| formula | system | method | remark | initial-state Ga 1s core-level binding energy shift relative to the Ga average in the defect-free film [eV] | change in the atom's initial-state Ga 1s binding energy on introducing the defect [eV] |
|---|---|---|---|---|---|
| a-InGaZnO4 obtained at a quenching rate of 3 K ps⁻¹ | Ga atom (with a share of the trapped electrons; neighbours O at 1.85, 1.86 and 1.95 Å; nearest metal In at 2.62 Å; 1.54 Å from the defect) at an O vacancy (charge 0; the missing O was bonded to 2 In and 1 Ga; nearest metals Ga at 1.5 Å, In at 1.8 Å, In at 2.4 Å, Zn at 3.2 Å and Zn at 3.2 Å) | r²SCAN | not checked against measurements; a learned potential made the glass; with the core hole its sign may differ | 0.19 | 0.23 |
| amorphous GaZnO_x (Ga/Zn = 5/1) | Ga atom (bonded to 4 O; 3.26 Å from the defect) at interstitial H (charge -1; as a hydroxyl; nearest metals Ga at 2.6 Å, Zn at 2.7 Å, Ga at 3.1 Å, Ga at 3.2 Å and Ga at 3.3 Å) | r²SCAN | not checked against measurements; a learned potential made the glass; metals trap two of the electrons, and in HSE06 such forms are almost never as stable as charge +1; includes a lasting rearrangement of the glass; without the cell's charged background, about 0.2 eV higher per unit of positive charge; with the core hole its sign may differ | -0.11 | -0.10 |
| amorphous InGaO_x (In/Ga = 1/5) | Ga atom (bonded to 5 O; 3.99 Å from the defect) at interstitial H (charge +1; as a hydroxyl; nearest metals Ga at 2.4 Å, Ga at 2.5 Å, In at 2.5 Å, Ga at 2.8 Å and Ga at 2.9 Å) | r²SCAN | not checked against measurements; a learned potential made the glass; without the cell's charged background, about 0.2 eV higher per unit of positive charge; with the core hole its sign may differ | 0.06 | 0.14 |
| amorphous GaZnO_x (Ga/Zn = 2/1) | Ga atom (bonded to 4 O; 3.30 Å from the defect) at an O vacancy holding two H (charge +2; as one H on metal and a hydroxyl; the missing O was bonded to 3 Ga; nearest metals Ga at 1.6 Å, Ga at 2.0 Å, Ga at 2.3 Å, Zn at 3.1 Å and Ga at 3.2 Å) | r²SCAN | not checked against measurements; a learned potential made the glass; without the cell's charged background, about 0.2 eV higher per unit of positive charge; with the core hole its sign may differ | 0.26 | 0.22 |
| amorphous In-Ga-Zn oxide (In:Ga:Zn = 3:1:2) | Ga atom (with a share of the trapped electrons; neighbours O at 1.86, 1.88 and 1.97 Å; nearest metal In at 2.59 Å; 2.98 Å from the defect) at an O vacancy holding one H (charge -1; as H on metal; the missing O was bonded to 2 In and 1 Ga; nearest metals In at 2.0 Å, In at 2.3 Å, Ga at 2.4 Å, Ga at 3.0 Å and Zn at 3.5 Å) | r²SCAN | not checked against measurements; a learned potential made the glass; metals trap two of the electrons, and in HSE06 such forms are almost never as stable as charge +1; without the cell's charged background, about 0.2 eV higher per unit of positive charge; with the core hole its sign may differ | 0.17 | -0.14 |
| amorphous In-Ga-Zn-O (In:Ga:Zn = 4:2:3) | Ga atom (bonded to 4 O; 3.52 Å from the defect) at an O vacancy holding one H (charge +1; as H on metal; the missing O was bonded to 3 In; nearest metals In at 2.0 Å, In at 2.5 Å, Zn at 2.8 Å, In at 2.9 Å and In at 3.3 Å) | r²SCAN | not checked against measurements; a learned potential made the glass; without the cell's charged background, about 0.2 eV higher per unit of positive charge; with the core hole its sign may differ | 0.17 | 0.05 |
| amorphous In-Ga-Zn-O (In:Ga:Zn = 1:3:2) | Ga atom (bonded to 4 O; 3.73 Å from the defect) at interstitial H (charge +1; as a hydroxyl; nearest metals Zn at 2.4 Å, In at 2.4 Å, Zn at 2.5 Å, Zn at 2.7 Å and Zn at 2.7 Å) | r²SCAN | not checked against measurements; a learned potential made the glass; without the cell's charged background, about 0.2 eV higher per unit of positive charge; with the core hole its sign may differ | 0.45 | 0.24 |
| amorphous In-Ga-Zn-O (In:Ga:Zn = 5:1:3) | Ga atom (bonded to 4 O; 2.73 Å from the defect) at interstitial H (charge -1; as a hydroxyl; nearest metals Zn at 2.4 Å, Zn at 2.4 Å, In at 2.7 Å, In at 2.7 Å and Ga at 2.7 Å) | r²SCAN | not checked against measurements; a learned potential made the glass; it may ionize in a larger cell; metals trap two of the electrons, and in HSE06 such forms are almost never as stable as charge +1; without the cell's charged background, about 0.2 eV higher per unit of positive charge; with the core hole its sign may differ | 0.41 | 0.10 |
| amorphous In-Ga-Zn oxide (In:Ga:Zn = 1:1:4) | Ga atom (bonded to 4 O; 3.54 Å from the defect) at an O vacancy holding one H (charge -1; as H on metal; the missing O was bonded to 1 In and 3 Zn; nearest metals Zn at 1.6 Å, Zn at 1.8 Å, In at 2.0 Å, Zn at 2.1 Å and Zn at 3.5 Å) | r²SCAN | not checked against measurements; a learned potential made the glass; it may ionize in a larger cell; metals trap two of the electrons, and in HSE06 such forms are almost never as stable as charge +1; without the cell's charged background, about 0.2 eV higher per unit of positive charge; with the core hole its sign may differ | -0.50 | 0.06 |
| amorphous GaZnO_x (Ga/Zn = 1/2) | Ga atom (bonded to 4 O; 3.72 Å from the defect) at an O vacancy (charge 0; the missing O was bonded to 2 Ga and 1 Zn; nearest metals Ga at 1.5 Å, Ga at 1.6 Å, Zn at 2.0 Å, Zn at 2.7 Å and Zn at 3.6 Å) | r²SCAN | not checked against measurements; a learned potential made the glass; with the core hole its sign may differ | 0.32 | 0.10 |
| a-Ga2O3 | Ga atom (bonded to 4 O; 3.69 Å from the defect) (the higher in shift of 2 such) at an O vacancy holding two H (charge +2; as one H on metal and a hydroxyl; the missing O was bonded to 4 Ga; nearest metals Ga at 1.8 Å, Ga at 2.1 Å, Ga at 2.2 Å, Ga at 2.4 Å and Ga at 3.3 Å) | r²SCAN | not checked against measurements; a learned potential made the glass; without the cell's charged background, about 0.2 eV higher per unit of positive charge; with the core hole its sign may differ | 0.18 | 0.07 |
| amorphous Ga-Zn oxide (Ga:Zn = 1:5) | Ga atom (with a share of the trapped electrons; neighbours O at 1.82, 1.89 and 2.00 Å; nearest metal Zn at 2.39 Å; 3.39 Å from the defect) at interstitial H (charge -1; as a hydroxyl; nearest metals Ga at 2.4 Å, Zn at 2.5 Å, Zn at 2.5 Å, Zn at 2.6 Å and Zn at 3.0 Å) | r²SCAN | not checked against measurements; a learned potential made the glass; it may ionize in a larger cell; metals trap two of the electrons, and in HSE06 such forms are almost never as stable as charge +1; includes a lasting rearrangement of the glass; without the cell's charged background, about 0.2 eV higher per unit of positive charge; with the core hole its sign may differ | -0.01 | -0.42 |